Computed values

Compound & Case & Theory & Remark & Result \\
\hline
clean Cu(111) & reaction RuO4 → RuO4* (between the inhibitors) at a full inhibitor layer of 1-hexyne (bound by BuCCH → C6H9* + ½ H2; 6.1 per nm²), simulation cell cross-section 1.48 nm² & r2SCAN+rVV10 & not checked against measurements; the inhibitors move aside, over an unknown barrier & reaction energy (from the separated reactants to the adsorbed products) -1.94 eV \\
elementary step cyclo[C(CHCH3)CHCH(O)CHCH]* → cyclo[C(CCH3)CHCH(O)CHCH]* + H* on the Ru(10-11) surface & - & optB88-vdW//rev-vdW-DF2 & not checked against measurements & reaction energy (each species adsorbed separately) -0.13 eV \\
dried amorphous SiO2 surface exposing strained Si sites (free OH density 1.4 nm⁻²) & reaction [C4H9S]* + Hf(NMe2)4 → NMe2* + [C4H9S]Hf(NMe2)3 (Hf(NMe2)4 = tetrakis(dimethylamido)hafnium) at a full inhibitor layer of butanethiol (bound by BuSH → C4H9S* + H*; 0.7 per nm²), simulation cell cross-section 1.45 nm² & r2SCAN+rVV10 & not checked against measurements; one patch of a glass that a learned potential made; the slab has a lower form & reaction energy (from the separated reactants to the adsorbed products) -1.10 eV \\
amorphous Ta2O5 with 4.7 OH/nm² & reaction O-H* + RuCpEt(CO)2 → O-RuEt(CO)2* + CpH (RuCpEt(CO)2 = dicarbonyl(cyclopentadienyl)(ethyl)ruthenium), simulation cell cross-section 1.27 nm² & rev-vdW-DF2//r2SCAN+rVV10 & not checked against measurements; one patch of a glass that a learned potential made; the slab has a lower form & reaction energy (from the separated reactants to the adsorbed products) -0.10 eV; reaction energy (from the separated reactants to the separated products) 0.83 eV; desorption energy of the gaseous product 0.94 eV \\
MoN* dissociation to Mo* and N* on the Mo(111) surface & - & RPBE//rev-vdW-DF2 & this method puts whole depositions too far uphill & reaction energy (each species adsorbed separately) -0.19 eV \\
β-Si3N4(0001) with 6.0 OH/nm² and 6.0 NH/nm² & reaction RuCpEt(CO)2 → Ru(C5H5)Et(CO)* + CO (RuCpEt(CO)2 = dicarbonyl(cyclopentadienyl)(ethyl)ruthenium), simulation cell cross-section 1.50 nm² & r2SCAN+rVV10 & not checked against measurements; the slab has a lower form & reaction energy (from the separated reactants to the adsorbed products) 1.09 eV; reaction energy (from the separated reactants to the separated products) 1.18 eV; desorption energy of the gaseous product 0.09 eV \\
the reaction CHOH* → COH* + H* on Al/Rh-terminated RhAl(110) & - & r2SCAN+rVV10//rev-vdW-DF2 & not checked against measurements & reaction energy (each species adsorbed separately) -0.32 eV \\
OSiO* → SiO* + O* on the Si-terminated tetragonal WSi2(112) surface & - & RPBE//rev-vdW-DF2 & not checked against measurements; the surface itself rearranges & reaction energy (each species adsorbed separately) 0.79 eV \\
bare Si(001)-(2×1) surface, biaxial strain −1.5% & reaction Ge (second layer) + Si (top layer) → Ge (top layer) + Si (second layer) (direct exchange between the top two layers; the two bonded atoms swap places directly, with no adatom or vacancy to help), periodic surface cell, 2.29 nm² & RPBE//r2SCAN+rVV10 & not checked against measurements; a bare dimer is flat rather than buckled in some state & reaction energy -0.24 eV; reaction energy (to the product, at the best site found) -0.42 eV \\
dissociation of adsorbed CH3CCHC(CH3)O into adsorbed CH3CCHCCH3 and O on the Al/Ni-terminated NiAl(110) surface & - & r2SCAN+rVV10//rev-vdW-DF2 & not checked against measurements & reaction energy (each species adsorbed separately) -0.49 eV \\
dissociation of adsorbed CH2CHC into adsorbed CHCHC and H on Mo/Si-terminated tetragonal MoSi2(110) & - & RPBE//rev-vdW-DF2 & not checked against measurements & reaction energy (each species adsorbed separately) 0.26 eV \\
amorphous HfO2 with 6.7 OH/nm² & reaction O-H* + Hf(MeCp)2Me(OMe) → O-Hf(MeCp)2(OMe)* + CH4 (Hf(MeCp)2Me(OMe) = methoxo(methyl)bis(methylcyclopentadienyl)hafnium) at a full inhibitor layer of butylphosphonic acid (bound by BuPO3H2 + OH* → PC4H10O3* + H2O; 3.3 per nm²), less one molecule per cell,, simulation cell cross-section 1.19 nm² & rev-vdW-DF2//r2SCAN+rVV10 & not checked against measurements; a product has no bond to the surface, and might desorb; a surface atom is drawn up, over an unknown barrier; one patch of a glass that a learned potential made & reaction energy (from the separated reactants to the adsorbed products) -1.49 eV \\
Cl atom transfer from adsorbed Al(CH3)2ClF to the Al-terminated Al3Ta(110) surface, leaving Al(CH3)2F* & - & optB88-vdW//rev-vdW-DF2 & this method puts whole depositions too far uphill & reaction energy (each species adsorbed separately) 0.15 eV \\
the reaction SiH3Cl* → SiH2Cl* + H* on Ni/Si-terminated NiSi(111) & - & r2SCAN+rVV10//rev-vdW-DF2 & not checked against measurements & reaction energy (each species adsorbed separately) -1.47 eV \\
the reaction CCCH2CH(O)O* + O* → CCCHCH(O)O* + OH* on W(110) & - & r2SCAN+rVV10//rev-vdW-DF2 & not checked against measurements & reaction energy (each species adsorbed separately) 1.42 eV \\
surface reaction Al(acac)I2(ads) → AlI2(ads) + acac(ads) on CoAl(110) with Al/Co termination & acac: acetylacetonate & r2SCAN+rVV10//rev-vdW-DF2 & this method puts whole depositions too far uphill; an adsorbate has partly split; a bond is so stretched that an adsorbate may be little more than its pieces; the slab's lower magnetic state isn't used & reaction energy (each species adsorbed separately) 0.75 eV \\
SiN* → N* + Si* on Rh(211) & - & RPBE//rev-vdW-DF2 & not checked against measurements & reaction energy (each species adsorbed separately) -0.57 eV \\
bare Si(100), with buckled dimers (p(2×2)) & reaction Si2H6 → SiH2(SiH3)* + H*, 1.18 nm² cell & optB88-vdW//r2SCAN+rVV10 & not checked against measurements & reaction energy (from the separated reactants to the adsorbed products) -2.08 eV \\
reaction Al(N(CH3)2)2Cl* → Al(N(CH3)2)Cl* + N(CH3)2* on Al-terminated θ-CuAl2(001) & - & r2SCAN+rVV10//rev-vdW-DF2 & this method puts whole depositions too far uphill & reaction energy (each species adsorbed separately) 0.26 eV \\
elementary step CH3C(C)(CH2)NH2* → CH3C(CH2)NH2* + C* on the Mo/N termination of β-Mo2N(001) & - & optB88-vdW//rev-vdW-DF2 & not checked against measurements & reaction energy (each species adsorbed separately) -0.45 eV \\
non-crystalline SiC hydrogenated to 42 at.% H (cell formula Si40C44H60) & reaction Si-Si + HF → Si-F + H-Si of one molecule with one Si-Si bond, minimum from a search over such bonds & PBE0-D3(BJ) on r2SCAN+rVV10 geometries & the same calculation in r2SCAN+rVV10 missed its lab check on reaction energies; the glass is a bond-switching model & reaction energy (from the free gas and the empty glass, negative if favourable) -1.92 eV \\
porous organosilicate glass (SiCOH) with a CH3:Si ratio of 2:3 (Si27C18O45H54 model) & reaction Si-CH3 + HF → Si-F + CH4 of one molecule with one Si-CH3 bond, averaged over 3 representative bonds & rev-vdW-DF2 on r2SCAN+rVV10 geometries & the same calculation in r2SCAN+rVV10 missed its lab check on reaction energies; the glass is a bond-switching model & reaction energy (from the free gas and the empty glass, with the by-product removed to the gas, negative if favourable) -1.39 eV \\
clean GaAs(110) slab & etch step Cl2(g) → Cl (on 1 As) + Cl (on 1 Ga) (Cl2 breaking its Cl-Cl bond), 1.35 nm^2 surface supercell & RPBE//r2SCAN+rVV10 & not checked against measurements & reaction energy (from the separated reactants to the product) -2.08 eV \\
Ta(CH3)3(NH3)Cl2* → Ta(CH3)3Cl2* + NH3* on the N-terminated ε-TaN(10-11) surface & - & optB88-vdW//rev-vdW-DF2 & this method puts whole depositions too far uphill & reaction energy (each species adsorbed separately) -1.01 eV \\
reaction Hf(N(CH3)2)3N* → Hf(N(CH3)2)3* + N* on Hf/N-terminated HfN(100) & - & rev-vdW-DF2 & this method puts whole depositions too far uphill; the program warned about an electronic state & reaction energy (each species adsorbed separately) 2.68 eV \\
(C2H5)C5H5(a) → (C2H5)C5H4(a) + H(a) on iridium (111) & EtCpH: 1-ethylcyclopentadiene & rev-vdW-DF2 & not checked against measurements & reaction energy (each species adsorbed separately) -0.39 eV \\
reaction Ti(CH3CH(CH3)O)* → Ti* + CH3CH(CH3)O* on Al-terminated γ-TiAl(110) & - & optB88-vdW//rev-vdW-DF2 & this method puts whole depositions too far uphill & reaction energy (each species adsorbed separately) 0.63 eV \\
the reaction SiHCl2* → SiCl2* + H* on Si-terminated ZrSi2(021) (axes c < a < b) & - & optB88-vdW//rev-vdW-DF2 & not checked against measurements & reaction energy (each species adsorbed separately) -0.30 eV \\
dissociation of adsorbed COOH into adsorbed CO2 and H on Ni(111) & - & RPBE//rev-vdW-DF2 & not checked against measurements & reaction energy (each species adsorbed separately) -0.57 eV \\
Br atom transfer from adsorbed SiBrCH3 to the Si-terminated NbSi2(10-12) surface, leaving SiCH3* & - & r2SCAN+rVV10//rev-vdW-DF2 & not checked against measurements & reaction energy (each species adsorbed separately) -0.97 eV \\
reaction Sc(acac)* → Sc* + acac* on Sc/Si-terminated ScSi(010) (axes c < a < b) & acac: acetylacetonate & rev-vdW-DF2 & this method puts whole depositions too far uphill; the program warned about an electronic state & reaction energy (each species adsorbed separately) 2.23 eV \\
a-Al2O3 & reaction Al-O + HBr → Al-Br + H-O of one molecule with one Al-O bond, breaking one 1.72 Å bond picked to give a low-energy product, where the target Al has 4 bonds to O and the outgoing O has 3 to Al, the breaking one meeting the others at 127° and 148° & r2SCAN+rVV10 & this method missed its lab check on reaction energies; a learned potential made the glass; other bonds change too; the search is unsure in glasses with a metal; the molecule falls apart with no barrier; the attacked bond doesn't fully break & reaction energy (from the free gas and the empty glass, negative if favourable) -0.29 eV \\